Pt3Al (I4/mcm), Na substituting for Al, 1 in 8 / DFT (r2SCAN) / lattice constant a 5.517 angstrom / lattice parameter c 7.778 angstrom / mean dopant–neighbour distance over the 12 closest atoms 2.807 angstrom / relative variation of the volume per atom 0.307 %
tetragonal Sc5Co4Cu (No. 123) / DFT (r2SCAN) / lattice constant a 3.086 angstrom / lattice parameter c 16.07 angstrom / ρ_calc 5.686 g/cc / average distance from each atom to its closest neighbor 2.693 angstrom / minimum distance between any two atoms 2.675 angstrom
trigonal Mg3Ru3Ga2B (No. 157) / DFT (r2SCAN) / lattice constant a 6.801 angstrom / lattice parameter c 3.114 angstrom
monoclinic ordered Ge0.6875Si0.3125 (No. 8), In-for-Ge substitution (In_Ge) (site 8 of 11), 1-in-33 replacement / DFT (r2SCAN) / lattice constant a 6.873 angstrom / unit cell dimension b 3.968 angstrom / lattice parameter c 26.01 angstrom / mean dopant–neighbour distance over the 4 closest atoms 2.550 angstrom / relative variation of the volume per atom 1.062 %